First-principles data

We ran HISS on triclinic Ag2 Ge1 P6 Si2 Sn1 (P1) (P1 order with 50% unlike pairs) (remark: doubtful: it includes the strain energy of another functional's geometry) and found that its configurational energy relative to the ordered P1 structure containing 71% unlike pairs is -1.739 meV per atom.

We ran GGA-PBEsol on monoclinic Al3 Ga1 In6 P10 (Pm) (-4.5% biaxial strain in the (100) plane) and found that its theoretical E_gap is 0.65 eV.

We ran rSCAN on hexagonal Bi1 Cu1 O2 (P6₃/mmc) and found that its theoretical E_gap is 0.63 eV.

We ran GGA-PBEsol on cubic O1 Sc3 Ti1 (Pm3̄m) (remark: not the ground state) and found that its net spin moment is 0.39 μB/atom.

We ran HSE on Na5AgAs2S8 (Pm) (+1.5% uniaxial strain along [010]) and found that its theoretical E_gap is 2.84 eV.

As measured, As2 Si1 Zn1 (I-42d) has a formation enthalpy of -92.9 kJ/mol. When orthorhombic As2 Si1 Zn1 (Pna2₁) is calculated with HSE, the formation energy from the elements is -0.28 eV per atom.

We ran r²SCAN on cubic Cu6 Mo1 O8 (Pm3̄) (-3.6% uniaxial strain along [110], other dimensions held) and found that its DOS within ~0.4 eV of E_F is 0.720 states/eV per atom and its uniaxial stress (tension positive) is -7.274 GPa.

We ran SCAN+rVV10 on cubic Co1 Ir3 (Pm3̄m) and found that its average volume per atom is 12.7 Å³ per atom.